Relaxed structures from a DFT study of one Ne atom in amorphous InGaZnO4

They can include metastable forms, forms that only their symmetry keeps from distorting, and reference structures, such as a clean host or a free molecule. Many lattices were held, and may come from another functional. Learned potentials proposed many of the starting structures, and made any amorphous part.

A cell of the film with one added Ne (15 Ga, 15 In, 1 Ne, 60 O and 15 Zn atoms), relaxed in r2SCAN+rVV10:
106
Lattice="10.9419 -0.1545 -0.3054 -0.1543 10.8275 0.1585 -0.3011 0.157 10.7519" pbc="T T T"
Zn 6.955 0.837 -0.108
O 7.423 9.798 -0.016
In 5.355 5.452 0.112
O 1.828 9.323 0.343
O 0.345 3.441 0.576
Zn 5.579 8.611 0.616
In 10.175 1.3 0.849
O 1.83 5.887 0.938
O 8.863 7.356 0.913
Ga 2.86 10.739 0.999
O 2.946 1.854 1.221
O 4.337 7.054 1.205
O 4.568 10.191 1.321
O 6.321 1.78 1.417
Ga 8.408 9.108 1.45
Ga 4.709 2.715 1.47
O 9.129 3.091 1.606
O 9.85 10.215 1.677
Ne 0.571 7.849 2.041
O 4.901 4.507 2.179
O 6.783 8.94 2.41
In 0.134 4.05 2.579
In 3.166 5.859 2.584
Ga 9.088 6.62 2.627
Zn 7.757 2.432 2.731
In 5.833 -0.019 2.805
O 2.025 10.488 2.836
O 7.356 6.267 3.076
O 0.217 1.842 3.176
In 2.397 1.758 3.25
O 10.285 5.452 3.322
O 4.518 1.674 3.354
O 2.116 4.049 3.376
O 9.546 8.24 3.429
O 7.699 0.6 3.477
Ga 6.022 5.016 3.632
In 0.059 9.977 3.692
Ga 6.49 7.845 3.876
Zn 2.941 9.082 3.93
O 2.53 7.225 3.976
O 6.925 3.514 4.08
O 5.201 6.573 4.232
O 4.875 9.384 4.432
In 10.75 1.845 4.992
In 5.481 2.369 5.078
O 4.498 4.215 5.122
O 9.769 10.527 5.122
Ga 8.161 0.443 5.295
O 2.041 1.893 5.297
Zn 10.28 5.616 5.29
O 1.462 9.566 5.34
O 8.781 2.234 5.414
Zn 9.377 8.563 5.363
Zn 3.83 6.806 5.502
O 7.451 8.146 5.482
In 2.42 4.035 5.561
O 6.261 0.526 5.766
O 0.269 4.063 5.897
O 8.391 5.346 6.009
O 10.484 7.288 6.323
Ga 4.936 9.766 6.286
Ga 8.2 3.599 6.505
O 2.332 5.944 6.509
In 1.86 0.3 6.689
Ga 7.389 6.737 6.709
O 3.752 8.25 6.836
In 1.589 7.951 6.916
O 3.925 0.19 6.984
O 6.476 3.086 6.99
Zn 5.107 4.525 7.066
O 5.705 6.296 7.266
O 8.331 0.245 7.353
O 0.292 1.572 7.372
O 3.499 3.545 7.537
Zn 6.646 1.213 7.639
Zn 0.19 3.541 7.779
O 5.969 9.174 7.757
O 9.249 3.33 8.049
O 1.355 9.635 8.236
Zn 2.644 5.221 8.322
O 8.178 7.287 8.312
Zn 9.658 1.283 8.366
Zn 10.168 7.309 8.403
Ga 4.931 7.685 8.445
In 7.776 9.407 8.794
Ga 3.91 10.639 8.974
O 5.461 1.076 9.098
Zn 4.045 2.523 9.061
O 1.045 6.861 9.079
O 1.321 4.088 9.191
O 9.797 9.083 9.232
O 3.802 6.356 9.277
O 3.999 8.967 9.633
O 2.822 0.915 9.664
Ga 0.417 10.14 9.774
O 9.629 5.641 9.898
O 8.404 1.684 10.036
Ga 7.877 6.624 10.136
O 6.145 7.448 10.072
O 0.109 1.051 10.16
In 8.65 3.755 10.157
Zn 1.541 2.487 10.345
O 7.025 4.985 10.407
Ga 0.494 5.339 10.356
O 4.251 3.682 10.537
In 2.469 7.671 10.515

A cell of the film with one added Ne (15 Ga, 15 In, 1 Ne, 60 O and 15 Zn atoms), relaxed in r2SCAN+rVV10:
106
Lattice="10.9419 -0.1545 -0.3054 -0.1543 10.8275 0.1585 -0.3011 0.157 10.7519" pbc="T T T"
Zn 6.927 0.799 -0.066
In 5.317 5.446 0.106
O 7.414 9.751 0.054
O 1.733 9.32 0.5
O 0.321 3.496 0.573
Zn 5.601 8.611 0.636
Ne -0.064 7.551 0.745
In 10.152 1.251 0.946
O 1.828 5.895 0.858
O 8.557 7.208 1.022
Ga 2.93 10.781 1.008
O 2.951 1.905 1.244
O 4.328 7.072 1.165
O 4.638 10.244 1.284
O 6.298 1.822 1.427
Ga 4.693 2.76 1.474
O 9.944 10.051 1.456
O 9.104 3.094 1.598
Ga 8.385 9.047 1.555
O 4.841 4.536 2.159
O 6.735 8.943 2.475
In 0.589 9.061 2.54
In 0.123 4.098 2.58
In 3.086 6.016 2.581
In 5.831 0.032 2.815
Zn 7.742 2.478 2.757
Ga 8.875 6.542 2.755
O 2.132 10.524 2.827
O 0.234 1.991 3.132
O 9.689 8.18 3.233
In 2.365 1.742 3.254
O 1.986 7.687 3.259
O 4.499 1.705 3.413
O 2.123 4.217 3.408
O 10.129 5.387 3.365
O 7.172 6.302 3.378
O 7.704 0.627 3.477
Ga 5.812 5.012 3.705
Ga 6.23 7.908 3.938
O 4.753 6.653 4.03
O 6.878 3.563 4.063
Zn 2.927 9.126 4.156
O 4.822 9.421 4.454
In 10.742 1.774 4.956
Zn 10.243 8.816 5.038
In 5.531 2.373 5.109
O 4.582 4.29 5.196
O 9.76 10.619 5.217
Ga 8.183 0.413 5.318
O 2.047 1.891 5.294
Zn 10.302 5.599 5.322
O 8.778 2.253 5.408
O 7.153 8.232 5.517
O 1.453 9.441 5.491
In 2.449 4.017 5.551
O 6.294 0.518 5.788
Zn 4.193 6.613 5.849
O 0.302 4.043 5.903
O 8.445 5.364 6.099
O 10.566 7.312 6.249
Ga 5.031 9.766 6.327
O 2.428 5.956 6.44
Ga 8.252 3.598 6.537
Ga 7.443 6.821 6.644
In 1.861 0.262 6.679
O 3.845 8.243 6.87
O 3.937 0.18 6.976
O 6.526 3.059 7.018
In 1.691 7.906 7.048
Zn 5.205 4.447 7.245
O 5.726 6.283 7.212
O 8.327 0.276 7.424
O 0.328 1.53 7.396
O 3.532 3.516 7.538
Zn 6.654 1.2 7.697
Zn 0.212 3.479 7.762
O 5.946 9.274 7.907
O 9.279 3.29 8.086
Zn 2.652 5.175 8.301
O 8.162 7.331 8.306
Zn 10.145 7.364 8.271
Zn 9.678 1.272 8.408
O 1.5 9.645 8.352
Ga 4.965 7.716 8.504
In 7.817 9.443 8.852
O 1.02 6.878 9.026
Ga 3.901 10.611 8.961
O 5.433 1.072 9.129
Zn 4.007 2.481 9.095
O 1.321 4.088 9.172
O 3.791 6.355 9.222
O 9.862 9.122 9.161
O 2.813 0.86 9.728
O 3.962 8.962 9.686
Ga 0.458 10.208 9.787
O 9.576 5.625 9.861
O 8.402 1.629 10.101
Ga 7.835 6.566 10.094
O 6.115 7.411 10.055
O 0.127 1.089 10.22
In 8.63 3.712 10.182
O 6.957 4.924 10.273
Ga 0.447 5.325 10.315
Zn 1.515 2.539 10.411
O 4.205 3.694 10.52
In 2.455 7.669 10.487

A cell of the film with one added Ne (15 Ga, 15 In, 1 Ne, 60 O and 15 Zn atoms), relaxed in r2SCAN+rVV10:
106
Lattice="10.9419 -0.1545 -0.3054 -0.1543 10.8275 0.1585 -0.3011 0.157 10.7519" pbc="T T T"
Zn 7.071 0.833 -0.009
In 5.348 5.441 0.07
O 7.579 9.818 0.106
O 1.805 9.186 0.418
O 8.635 1.856 0.63
O 0.212 3.478 0.642
Zn 5.581 8.602 0.699
Ga 2.887 -0.023 0.808
O 8.736 7.17 0.949
O 1.722 5.875 0.962
In 10.459 1.025 1.104
O 4.333 7.02 1.158
O 2.928 1.973 1.282
O 6.141 1.754 1.401
Ga 4.632 2.784 1.455
O 4.346 10.012 1.631
Ga 8.521 8.916 1.652
O 10.104 9.878 1.663
O 8.964 4.323 1.797
O 4.822 4.534 2.148
Zn 7.834 2.624 2.435
O 6.77 8.948 2.421
In 0.184 4.289 2.6
In 3.111 5.966 2.606
Ga 8.925 6.134 2.581
In 5.911 0.093 2.806
O 1.949 10.594 2.782
O 0.125 2.152 3.207
In 2.351 1.774 3.277
O 7.212 6.256 3.289
O 2.16 7.706 3.294
O 9.459 8.031 3.272
In 0.514 9.023 3.332
Zn 3.396 9.145 3.267
O 7.812 0.745 3.366
O 4.457 1.63 3.467
O 2.164 4.181 3.466
O 10.466 5.62 3.553
Ga 5.857 5.002 3.667
O 6.882 3.496 3.887
Ga 6.353 7.865 3.888
O 4.838 6.657 4.016
O 4.993 9.361 4.415
In 10.719 1.87 5.002
In 5.54 2.43 5.042
Zn 9.341 8.505 5.137
Ga 8.093 0.49 5.202
O 4.586 4.317 5.182
O 2.007 1.921 5.296
O 9.636 10.474 5.308
O 1.327 9.488 5.354
Zn 10.293 5.52 5.465
O 7.386 8.116 5.467
O 8.766 2.245 5.557
In 2.418 4.027 5.628
O 6.235 0.537 5.663
Zn 4.111 6.707 5.765
O 0.285 3.976 6.176
O 8.396 5.278 6.162
O 10.428 7.317 6.321
Ga 4.946 9.78 6.258
O 2.377 6.001 6.402
In 1.993 0.219 6.537
Ga 7.424 6.74 6.707
Ga 8.229 3.554 6.759
O 3.744 8.294 6.837
In 1.57 7.967 6.851
O 4.006 0.244 7.008
O 6.447 3.048 6.997
Zn 5.155 4.491 7.204
O 5.668 6.338 7.174
O 8.187 0.058 7.28
O 0.336 1.339 7.35
Zn 9.925 10.491 7.289
Zn 6.671 1.176 7.587
O 3.493 3.574 7.57
O 5.869 9.24 7.816
Zn -0.008 3.163 8.019
O 1.442 9.67 8.239
O 9.119 3.266 8.34
Zn 2.527 5.241 8.29
Zn 10.153 7.285 8.34
O 8.146 7.369 8.313
Ga 4.895 7.725 8.48
O 9.877 9.287 8.884
In 7.655 9.381 8.903
O 1.07 6.845 9.023
Ga 4.045 10.623 8.984
Zn 4.086 2.488 9.075
O 5.614 1.072 9.153
O 1.248 4.063 9.195
O 3.79 6.343 9.214
Ne 9.239 0.956 9.306
O 4.019 8.982 9.73
O 3.007 0.872 9.755
O 9.628 5.74 9.763
Ga 0.544 10.145 9.822
O 6.142 7.494 10.049
O 6.947 4.941 10.132
Ga 7.843 6.58 10.09
Ga 0.439 5.361 10.321
In 8.719 3.827 10.394
Zn 1.559 2.646 10.474
O 4.18 3.718 10.498
In 2.461 7.626 10.508
O 0.584 0.929 10.627

A cell of the film with one added Ne (15 Ga, 15 In, 1 Ne, 60 O and 15 Zn atoms), relaxed in r2SCAN+rVV10:
106
Lattice="10.9419 -0.1545 -0.3054 -0.1543 10.8275 0.1585 -0.3011 0.157 10.7519" pbc="T T T"
Zn 7.035 0.844 -0.168
In 5.356 5.523 0.013
O 7.469 9.792 0.239
O 1.837 9.336 0.311
O 8.571 1.874 0.473
O 0.223 3.558 0.621
Zn 5.641 8.662 0.662
Ga 2.961 -0.004 0.816
O 1.897 5.9 0.826
In 10.346 1.002 1
O 8.555 7.153 1.017
Ne 0.054 7.693 0.991
O 4.389 7.09 1.13
O 2.938 2 1.25
O 6.063 1.761 1.328
Ga 4.621 2.866 1.265
O 4.351 9.998 1.619
Ga 8.475 8.919 1.749
O 10.065 9.886 1.68
O 8.907 4.294 1.764
O 4.808 4.545 2.091
Zn 7.745 2.677 2.293
O 6.743 8.947 2.514
In 0.127 4.252 2.595
In 3.121 6.013 2.552
Ga 8.845 6.089 2.586
In 5.898 0.099 2.743
O 1.933 10.624 2.743
O 7.862 0.763 3.128
O 0.085 2.122 3.149
In 2.362 1.805 3.234
O 2.142 7.753 3.227
O 9.443 8.055 3.317
In 0.49 9.051 3.338
Zn 3.388 9.185 3.305
O 2.136 4.215 3.413
O 7.173 6.195 3.365
O 10.415 5.612 3.511
O 4.413 1.41 3.626
Ga 5.806 4.942 3.667
O 6.796 3.391 3.841
Ga 6.318 7.831 3.921
O 4.784 6.645 3.996
O 4.99 9.379 4.432
Ga 8.104 0.619 4.915
In 10.741 1.99 4.968
In 5.474 2.368 5.09
O 4.573 4.291 5.136
O 1.986 1.994 5.241
Zn 9.316 8.55 5.197
O 1.255 9.504 5.346
Zn 10.27 5.582 5.438
O 8.774 2.276 5.523
O 7.372 8.099 5.464
In 2.414 4.109 5.574
O 9.424 10.479 5.56
O 6.432 0.525 5.73
Zn 4.112 6.787 5.758
O 0.293 4.055 6.136
O 8.385 5.296 6.155
O 10.451 7.34 6.299
Ga 5.017 9.812 6.257
In 1.966 0.261 6.424
O 2.392 6.064 6.383
Ga 8.205 3.572 6.744
Ga 7.428 6.765 6.728
O 3.768 8.363 6.842
O 4.023 0.318 6.888
In 1.58 8.015 6.896
O 6.422 3.067 6.977
O 5.663 6.357 7.143
Zn 5.142 4.526 7.158
O 0.342 1.405 7.276
Zn 9.779 0.117 7.352
O 3.464 3.621 7.503
Zn 6.613 1.203 7.642
O 6.018 9.23 7.732
Zn 0.037 3.229 7.991
O 1.686 9.802 8.248
O 8.21 0.51 8.312
O 9.168 3.316 8.279
Zn 2.558 5.291 8.28
O 8.182 7.389 8.327
Zn 10.167 7.361 8.311
Ga 4.939 7.801 8.439
O 9.943 9.338 8.779
Ga 3.772 10.658 8.888
Zn 4.052 2.525 8.989
O 1.089 6.95 8.977
In 7.681 9.384 9.041
O 5.409 1.07 9.128
O 1.27 4.119 9.171
O 3.804 6.434 9.168
O 2.845 0.97 9.746
O 4.076 9.067 9.686
Ga 0.566 10.289 9.707
O 9.652 5.785 9.798
O 6.169 7.53 9.985
O 6.949 4.953 10.094
Ga 7.855 6.582 10.087
In 8.739 3.834 10.303
Ga 0.471 5.401 10.307
O 0.262 1.083 10.352
Zn 1.489 2.623 10.424
O 4.162 3.817 10.365
In 2.508 7.728 10.464

A cell of the film (15 Ga, 15 In, 60 O and 15 Zn atoms), relaxed in r2SCAN+rVV10:
105
Lattice="10.9419 -0.1545 -0.3054 -0.1543 10.8275 0.1585 -0.3011 0.157 10.7519" pbc="T T T"
Zn 7.059 0.825 -0.167
In 5.368 5.488 0.029
O 7.486 9.774 0.239
O 1.789 9.277 0.365
O 8.59 1.852 0.488
O 0.24 3.527 0.626
Zn 5.64 8.63 0.676
O 1.765 5.965 0.915
In 10.369 0.986 1.012
O 8.73 7.16 0.977
Ga 2.801 10.776 0.989
O 4.367 7.048 1.136
O 6.082 1.739 1.327
O 2.94 1.964 1.262
Ga 4.625 2.827 1.292
O 4.357 9.96 1.63
Ga 8.509 8.902 1.728
O 10.103 9.857 1.662
O 8.938 4.287 1.758
O 4.812 4.517 2.103
Zn 7.767 2.665 2.294
O 6.77 8.917 2.5
In 0.154 4.248 2.592
In 3.123 5.986 2.565
Ga 8.895 6.091 2.574
In 5.916 0.073 2.734
O 1.956 10.589 2.767
O 7.872 0.744 3.139
In 2.372 1.775 3.248
O 0.102 2.107 3.158
O 7.192 6.186 3.294
O 2.177 7.72 3.29
O 9.461 8.039 3.321
In 0.513 8.996 3.305
Zn 3.407 9.166 3.339
O 2.155 4.188 3.425
O 10.438 5.591 3.529
O 4.439 1.411 3.605
Ga 5.831 4.932 3.66
O 6.823 3.386 3.842
Ga 6.351 7.808 3.916
O 4.822 6.623 4.008
O 5.021 9.363 4.439
Ga 8.114 0.593 4.927
In 10.755 1.966 4.977
In 5.5 2.354 5.081
O 4.59 4.269 5.142
Zn 9.35 8.529 5.205
O 2.004 1.962 5.256
O 1.246 9.478 5.353
O 8.786 2.253 5.525
Zn 10.281 5.552 5.452
O 7.397 8.061 5.462
In 2.431 4.079 5.586
O 9.43 10.455 5.579
O 6.438 0.505 5.741
Zn 4.128 6.759 5.763
O 0.31 4.029 6.151
O 8.39 5.268 6.157
O 10.461 7.308 6.316
Ga 5.026 9.785 6.268
In 1.967 0.226 6.447
O 2.409 6.037 6.39
Ga 7.437 6.739 6.737
Ga 8.22 3.545 6.751
O 3.78 8.334 6.848
O 4.026 0.281 6.905
In 1.59 7.989 6.896
O 6.435 3.045 6.98
Zn 5.153 4.501 7.162
O 5.673 6.334 7.163
O 0.354 1.385 7.286
Zn 9.791 0.101 7.368
O 3.477 3.596 7.519
Zn 6.623 1.184 7.647
O 6.02 9.201 7.751
Zn 0.057 3.211 8.006
O 8.216 0.488 8.322
O 9.181 3.281 8.284
Zn 2.566 5.272 8.286
Zn 10.175 7.33 8.326
O 8.181 7.366 8.335
O 1.679 9.762 8.273
Ga 4.945 7.77 8.459
O 9.94 9.308 8.78
Ga 3.796 10.63 8.905
Zn 4.061 2.501 9.007
O 1.105 6.913 8.989
In 7.694 9.359 9.046
O 5.421 1.05 9.136
O 1.288 4.101 9.194
O 3.813 6.404 9.19
O 4.074 9.033 9.705
Ga 0.556 10.241 9.734
O 2.858 0.919 9.772
O 9.662 5.747 9.76
O 6.184 7.501 10.028
O 6.966 4.935 10.118
Ga 7.883 6.561 10.099
In 8.757 3.809 10.306
Ga 0.475 5.387 10.323
O 0.275 1.052 10.358
Zn 1.503 2.592 10.433
O 4.157 3.785 10.39
In 2.491 7.701 10.483

A cell of the film with one added Ne (15 Ga, 15 In, 1 Ne, 60 O and 15 Zn atoms), relaxed in r2SCAN+rVV10:
106
Lattice="10.7623 0.0658 0.0979 0.0632 10.8061 0.1781 0.0955 0.1814 10.9394" pbc="T T T"
In 1.565 4.704 0.124
In 9.935 1.968 0.248
Ga 6.193 9.531 0.222
O 7.652 8.449 0.358
O 2.817 10.567 0.406
O 3.438 2.381 0.535
In 6.434 4.593 0.501
O 8.53 0.45 0.737
O 6.299 2.55 0.79
O 0.195 6.225 0.989
O 0.065 8.909 0.97
Ga 4.03 0.744 1.141
In 3.772 6.824 1.06
Ga 9.449 5.157 1.289
O 10.573 3.619 1.438
O 5.65 10.662 1.575
O 2.859 4.901 1.75
O 5.81 6.194 1.803
O 0.155 0.873 1.885
Zn 7.385 7.478 1.97
In 1.614 10.044 2.043
O 2.568 8.116 2.268
O 7.901 4.028 2.389
Zn 3.363 3.029 2.482
Ga 6.772 2.542 2.57
O 8.879 6.407 2.646
Zn 10.644 7.546 2.704
O 3.169 0.97 2.775
In 9.134 10.691 2.879
Ne 5.094 8.047 3.203
O 7.557 9.101 3.205
In 0.097 2.488 3.313
O 5.193 3.255 3.334
O 7.36 1.098 3.533
Zn 2.003 5.191 3.542
Zn 5.323 5.325 3.455
Zn 6.115 10.404 3.477
Ga 8.39 5.123 3.935
O 1.925 3.266 3.958
O 10.027 9.041 4.001
O 3.696 5.908 4.199
O 0.909 6.647 4.163
Zn 2.619 7.903 4.185
O 1.71 9.958 4.304
O 9.838 4.118 4.441
Ga 3.168 0.188 4.453
O 9.944 0.952 4.476
O 4.716 9.953 4.612
O 6.758 5.026 4.833
Ga 8.211 8.578 4.902
Zn 5.556 3.359 5.271
O 8.86 6.806 5.322
Ga 10.831 10.15 5.441
Zn 8.14 1.119 5.489
O 6.516 8.009 5.615
Ga 10.671 6.82 5.805
O 3.433 1.2 5.91
Zn 2.474 2.845 5.857
O 3.451 7.976 5.899
Zn 3.862 5.833 6.076
Ga 5.041 9.001 6.215
O 8.747 9.91 6.153
O 6.645 2.217 6.321
Zn 9.97 3.902 6.33
O 4.106 3.776 6.495
In 7.115 6.261 6.576
O 0.513 8.262 6.583
O 9.059 2.272 6.866
O 6.094 10.388 6.941
O 0.943 3.062 7.03
O 0.604 10.724 7.029
O 10.575 5.589 7.159
In 5.013 1.27 7.394
O 5.26 6.037 7.506
O 2.537 5.776 7.569
O 8.066 4.799 7.734
In 2.487 7.81 7.756
Ga 7.636 3.002 7.922
In 10.518 1.508 8.114
Ga 1.245 4.567 8.104
In 7.694 9.728 8.071
O 4.369 8.743 8.174
Ga 10.844 9.323 8.277
O 7.558 7.596 8.377
In 4.476 4.35 8.573
O 3.619 0.917 8.838
O 5.962 2.824 8.817
In 9.266 6.041 9.008
O 9.485 10.378 9.045
In 5.603 7.353 9.182
O 1.675 9.101 9.217
O 2.601 3.755 9.345
O 10.291 7.809 9.425
O 8.725 2.432 9.487
O 0.142 4.729 9.589
Zn 3.517 9.87 9.665
O 6.609 10.741 9.669
O 0.793 1.566 9.808
Ga 2.599 1.917 9.966
O 5.062 5.595 10.234
Zn 7.114 1.594 10.339
O 2.452 6.83 10.401
Ga 0.874 7.82 10.656
O 8.354 5.514 10.835
O 4.88 8.532 10.825
Zn 9.312 9.73 10.924

A cell of the film with one added Ne (15 Ga, 15 In, 1 Ne, 60 O and 15 Zn atoms), relaxed in r2SCAN+rVV10:
106
Lattice="10.7623 0.0658 0.0979 0.0632 10.8061 0.1781 0.0955 0.1814 10.9394" pbc="T T T"
In 1.576 4.734 0.111
In 9.931 1.998 0.257
O 7.664 8.464 0.359
O 2.825 10.61 0.377
O 3.465 2.401 0.493
In 6.434 4.624 0.59
O 8.525 0.468 0.728
O 6.294 2.557 0.798
O 0.214 6.254 0.998
O 0.084 8.934 0.998
Ga 4.081 0.775 1.086
In 3.791 6.85 1.111
Ga 9.467 5.194 1.287
O 10.573 3.645 1.435
O 5.679 10.668 1.538
O 2.848 4.925 1.751
O 0.151 0.893 1.88
O 5.789 6.267 1.899
Zn 7.359 7.502 1.989
In 1.638 10.092 2.054
O 2.643 8.196 2.293
Zn 3.37 3.058 2.441
O 7.887 4.015 2.393
Ga 6.754 2.524 2.584
O 3.213 0.979 2.71
O 8.877 6.415 2.651
Zn 10.656 7.562 2.736
In 9.1 10.708 2.874
O 7.558 9.081 3.207
In 0.113 2.505 3.297
O 5.181 3.285 3.31
Zn 6.054 10.284 3.441
O 7.265 1.044 3.539
Zn 2.015 5.204 3.562
Zn 5.39 5.355 3.575
Ga 8.402 5.113 3.933
O 1.948 3.266 3.951
O 10.03 9.079 4.003
O 3.715 5.948 4.19
O 0.943 6.683 4.167
Zn 2.796 7.911 4.177
O 1.714 10.096 4.329
Ga 3.258 0.215 4.378
O 9.886 0.993 4.442
O 9.888 4.151 4.41
O 4.607 9.709 4.485
O 6.812 4.963 4.865
Ga 8.207 8.559 4.906
Zn 5.329 3.069 5.238
O 8.891 6.825 5.35
Ga 10.81 10.21 5.404
Zn 8.109 1.136 5.474
O 3.81 1.414 5.626
O 6.5 7.938 5.565
Ga 10.709 6.833 5.817
Zn 2.492 2.827 5.869
O 3.432 7.885 5.977
Zn 3.856 5.813 6.095
O 8.686 9.925 6.128
Ga 5.021 8.89 6.19
Zn 10.007 3.897 6.292
O 6.623 2.188 6.351
O 4.072 3.832 6.517
In 7.115 6.219 6.573
O 0.552 8.251 6.63
O 9.038 2.321 6.835
O 6.025 10.31 6.885
O 0.959 3.011 7.025
Ne 2.777 10.271 6.963
O 0.435 10.756 7.017
O 10.592 5.564 7.149
In 5.092 1.203 7.498
O 5.273 6.022 7.545
O 2.542 5.727 7.626
O 8.057 4.815 7.786
Ga 7.615 3.027 7.904
In 2.482 7.735 7.869
In 7.669 9.707 8.036
In 10.427 1.522 8.145
Ga 1.232 4.524 8.108
O 4.366 8.687 8.234
Ga 10.819 9.323 8.273
O 7.561 7.596 8.368
In 4.461 4.348 8.602
O 3.546 0.907 8.77
O 5.956 2.818 8.835
In 9.267 6.048 9.02
O 9.438 10.356 9.054
In 5.625 7.322 9.215
O 1.649 9.132 9.228
O 2.579 3.736 9.362
O 10.294 7.807 9.447
O 8.726 2.424 9.469
O 0.132 4.722 9.597
O 6.563 10.772 9.615
Zn 3.523 9.846 9.683
O 0.764 1.555 9.807
Ga 2.574 1.892 9.968
Zn 7.121 1.607 10.346
O 5.064 5.583 10.294
O 2.469 6.874 10.414
Ga 0.878 7.855 10.674
O 4.899 8.531 10.847
O 8.344 5.534 10.857
Zn 9.331 9.73 10.933
Ga 6.303 9.718 11.124

A cell of the film with one added Ne (15 Ga, 15 In, 1 Ne, 60 O and 15 Zn atoms), relaxed in r2SCAN+rVV10:
106
Lattice="10.7623 0.0658 0.0979 0.0632 10.8061 0.1781 0.0955 0.1814 10.9394" pbc="T T T"
In 9.97 2.008 0.21
In 1.65 4.576 0.234
O 7.593 8.558 0.292
O 3.144 2.421 0.537
In 6.319 4.783 0.485
O 8.54 0.498 0.685
O 2.761 10.545 0.686
O 6.254 2.731 0.851
O 10.743 8.956 0.982
Ga 3.997 0.878 1.1
O 0.239 6.118 1.122
O 5.696 10.844 1.083
Ga 9.424 5.102 1.387
In 3.754 6.855 1.361
O 10.63 3.586 1.45
O 0.144 0.884 1.859
O 2.866 4.915 1.932
Zn 7.419 7.568 1.905
O 5.802 6.314 1.959
In 1.401 9.924 2.092
O 2.325 8.007 2.405
O 8.056 4.063 2.512
Ga 6.779 2.722 2.622
Zn 3.544 3.178 2.62
O 8.868 6.47 2.652
Zn 10.738 7.406 2.831
In 9.105 10.762 2.844
O 3.874 1.258 2.894
Zn 6.122 10.469 3.016
O 7.607 9.174 3.12
In 0.182 2.481 3.3
O 7.278 1.146 3.442
O 5.313 3.537 3.467
Zn 2.073 5.123 3.781
Zn 5.506 5.583 3.76
O 10.136 9.075 3.862
Ga 8.515 5.196 4.048
O 4.727 9.686 4.037
O 2.028 3.16 4.085
O 1.751 10.201 4.21
Ga 3.368 0.15 4.258
Zn 2.612 7.911 4.316
O 9.904 0.992 4.428
O 10.032 4.185 4.415
O 3.754 6.093 4.372
O 0.986 6.595 4.361
Ga 8.274 8.502 4.761
O 6.919 4.937 5.03
O 8.939 6.768 5.245
O 6.532 7.748 5.257
Zn 8.097 1.112 5.413
Zn 5.649 3.323 5.397
Ga 10.777 10.164 5.388
Ga 5.172 8.894 5.674
Ga 10.67 6.801 5.949
O 8.718 9.936 5.95
O 3.522 0.807 5.984
Zn 2.589 2.585 5.988
O 3.394 8.442 5.986
Zn 10.21 3.752 6.247
Zn 3.658 5.834 6.242
O 6.62 2.027 6.432
O 4.106 3.744 6.514
O 0.298 8.416 6.476
In 7.092 6.271 6.702
O 6.084 10.109 6.707
O 9.102 2.273 6.817
O 0.813 10.88 6.838
O 1.061 3.018 7.105
O 10.528 5.471 7.205
In 2.628 9.938 7.335
O 5.15 6.11 7.543
In 5.229 0.868 7.677
O 2.432 6.052 7.708
O 8.264 7.536 7.875
In 7.74 9.524 7.878
Ga 7.673 2.878 7.959
O 7.773 4.719 7.986
In 10.471 1.362 8.102
Ga 1.32 4.618 8.133
Ga 10.77 8.877 8.359
O 4.226 9.081 8.447
In 4.698 4.203 8.561
O 3.434 0.815 8.772
O 5.979 2.58 8.914
O 9.544 10.211 8.878
In 9.257 5.85 9.026
In 3.849 7.123 8.993
O 1.603 9.142 9.144
O 2.703 3.799 9.257
O 6.632 10.66 9.388
O 8.732 2.266 9.455
Ne 6.578 7.141 9.625
O 10.318 7.559 9.576
O 0.223 4.618 9.658
O 0.78 1.487 9.766
Ga 2.533 2.015 9.832
Zn 3.291 9.773 10.06
O 4.789 5.463 10.274
Zn 7.07 1.53 10.51
O 2.456 6.822 10.611
Ga 0.81 7.685 10.799
Ga 6.117 9.572 10.838
Zn 9.271 9.787 10.848
O 8.353 5.447 10.903
O 4.657 8.466 10.968
